Calculated properties

amorphous InGaZnO4, O atom (bonded to 2 In and 2 Ga; 3.96 Å from the defect) at interstitial H (charge +1; as a hydroxyl; nearest metals Ga at 2.4 Å, In at 2.5 Å, In at 2.7 Å, In at 2.9 Å and In at 3.0 Å) by HSE06 on r²SCAN geometries (remark: such values missed their lab check; a learned potential made the glass) => C_Q(¹⁷O) 2.08 MHz